Computed values

tetragonal TaNiPt<sub>2</sub> in I4/mmm, no. 139; r²SCAN; net magnetic moment μ: 0.0 μB per atom
orthorhombic NaW<sub>3</sub>O<sub>8</sub> in Pmma, no. 51; r²SCAN; net magnetic moment μ: 0.0 μB per atom
cubic RaAu in Pm-3m, no. 221; r²SCAN; net magnetic moment μ: 0.0 μB per atom
Sr4Al2TaNbO12 in P4/mmm; HSE; net magnetic moment μ: 0.0 μB per atom
tetragonal ScTaO<sub>4</sub> in I4<sub>1</sub>/a, no. 88; r2SCANh; net magnetic moment μ: 0.0 μB per atom
hexagonal MgTa<sub>3</sub>N<sub>4</sub> in P6<sub>3</sub>/mmc, no. 194; r²SCAN; net magnetic moment μ: 0.0 μB per atom
orthorhombic Ge<sub>15</sub>Si<sub>3</sub>Se<sub>28</sub>S<sub>8</sub> in Pmm2, no. 25; HSEsol; net magnetic moment μ: 0.0 μB per atom
BiSb3 in R-3m; r²SCAN; net magnetic moment μ: 0.0 μB per atom
Ba3LaTi4O12 in Im-3m; r2SCAN+U (remark: the magnetic order is undecided); net magnetic moment μ: 0.1 μB per atom
Cs8Cd9Te15 in Cm; r2SCAN+rVV10; net magnetic moment μ: 0.0 μB per atom
tetragonal ZrMoO<sub>5</sub> in P4/nmm, no. 129; rev-vdW-DF2; net magnetic moment μ: 0.0 μB per atom
tetragonal HgBe<sub>3</sub>Te<sub>4</sub> in I-42m, no. 121; r2SCAN+rVV10; net magnetic moment μ: 0.0 μB per atom
orthorhombic Ba<sub>9</sub>Cd<sub>4</sub>Sb<sub>8</sub>Te in Pbam, no. 55; r2SCANh; net magnetic moment μ: 0.0 μB per atom
monoclinic PbVO<sub>3</sub> in P2<sub>1</sub>/m, no. 11; r2SCAN+U; net magnetic moment μ: 0.0 μB per atom
hexagonal Ni<sub>3</sub>Sn in P6<sub>3</sub>/mmc, no. 194; OFR2; net magnetic moment μ: 0.0 μB per atom
cubic CsAlO<sub>2</sub> in Fd-3m, no. 227; r2SCAN0; net magnetic moment μ: 0.0 μB per atom